A Sr substitutional on Ca (SrCa) in Ca2 Mg1 O3 [P-3m1, #164] was studied in the study of a defect in DD-RSH-CAM (with r2SCAN's lattice and size correction), where its depth of the defect donor level below the conduction band edge (DD-RSH-CAM functional) equals 6.30 eV and its depth of the deepest CTL from the closest band edge (DD-RSH-CAM functional) equals 1.27 eV.